DFT results

compound; symmetry; case; theory; remark; result; experiment
SrCaNCl; R3m; -; PBEsol; doubtful: two programs disagree under PBEsol; signed birefringence (nε − nω) -0.095; -
CaLuNO; Pmma; -; PBEsol; -; "minimum optical phonon frequency ω_min at the Γ point (imaginary modes negative) 58.92 cm-1; average ε∞ 5.230; direction-averaged n(0) 2.287"; -
Mg-Y-Zn compound Mg2Y3Zn; P-3m1; -; PET-OMAD-S (machine-learned potential); -; volume 24.8 Å³/atom; -
barium lead strontium oxide Ba2PbSrO4; Cmmm; -; PBEsol; -; "G_Hill 42.23 GPa; E_VRH 108.9 GPa; highest Gamma-point phonon wavenumber of the calculated cell 419.7 cm-1; Poisson's ratio νH in the Hill approximation 0.289; vL (polycrystal) 4.523 km/s; transverse wave speed cT in a polycrystalline solid 2.465 km/s"; -
tantalum molybdenum carbide Ta3MoC4; Pmmm; -; PBEsol+DMFT; -; "largest persistent d-electron local moment in the paramagnet 0.127 Bohr magnetons; max. d-shell μ_inst 1.736 Bohr magnetons; quasiparticle mass renormalization 1.052"; -
B7N4Sb3; I-4m2; -; SCAN+rVV10; -; volume 11.0 Å³/atom; -
Ti-Pt-Al compound TiPt2Al; Fm-3m; -; mBEEF; -; volume 14.8 Å³/atom; -
MgPSe; Pmn2_1; -; r2SCAN; -; "mass per unit volume 3.526 g/cm3; ⟨dNN⟩ 2.342 Å; unit-cell parameter a 3.474 Å; b-axis length 5.497 Å; lattice constant c 6.623 Å; mean distance d_avg of the 6 nearest atoms from the Mg site 2.702 Å"; -
barium gold zinc arsenide Ba3Au2Zn2As4; P-3m1; -; BEEF-vdW; -; volume 27.5 Å³/atom; -
wurtzite cadmium(II) selenide; -; -0.5% biaxial strain in the (10-10) plane; r²SCAN0; -; calculated Eg 2.49 eV; unstrained CdSe (P63mc): band gap 1.7 eV (bulk)
TaVIr2O8; Immm; -; LDA; -; "average DOS within approximately ±0.4 eV of the Fermi level 0.480 states/eV per atom; maximum site-projected spin moment 0.001 Bohr magnetons"; -
Mg3CdO2S2; C2; -; r²SCAN+rVV10; -; formation energy -1.92 eV atom⁻¹; -
HfV2S2Se4; P3m1; -; r²SCAN+rVV10; -; minimum optical phonon frequency ω_min at the Γ point (imaginary modes negative) -96.53 cm-1; -
Ta2NbAsP2; Amm2; -; LAK; -; average DOS within approximately ±0.2 eV of the Fermi level 0.152 states/eV per atom; -
W-Rh-Pt compound W3Rh2Pt; P4/mmm; -; r2SCAN; -; volume 14.8 Å³/atom; -
indium silicide InSi5; P4/mmm; -; PET-OMAD-S (machine-learned potential); without LO-TO splitting; highest-frequency Γ mode without LO–TO splitting 352 cm-1; -